Calculated properties

formula & space group & functional & magnetic moment [Bohr magnetons per atom] \\
\hline
Na$_{6}$CuF$_{12}$ & R$\bar{3}$ & DFT (r2SCAN) & 0.26 \\
La$_{4}$CoC & P2/m & r2SCAN+rVV10 & 0.00 \\
La6CuAg & I4/mmm & DFT (r2SCAN) & 0.00 \\
LuNb$_{6}$Cl$_{18}$ & R$\bar{3}$ & r2SCAN+rVV10 & 0.00 \\
Ti$_{6}$Ni$_{5}$Ru & C2/m & DFT (r2SCAN) & 0.00 \\
MgGa$_{2}$V$_{3}$O$_{8}$ & C2 & DFT (r2SCAN) & 0.00 \\
hexavanadium tridecaoxide & Cm & r2SCAN+U & 0.21 \\
BaRhZn & P4/nmm & DFT (r2SCAN) & 0.00 \\